Computed values

post-perovskite CaPtO<sub>3</sub>(011)/hexagonal MoTe<sub>2</sub>(0001) junction, coincidence cell 2 | r2SCAN+rVV10 | separation work: 0.637 J m-2 | closest atomic contact across the interface: 2.61 Å | interface dipole Δ: 0.881 eV
fcc Pt(100)/orthorhombic Bi<sub>2</sub>S<sub>3</sub>(100) junction, coincidence cell 2 | r2SCAN+rVV10 | closest atomic contact across the interface: 2.26 Å | interface dipole Δ: 1.06 eV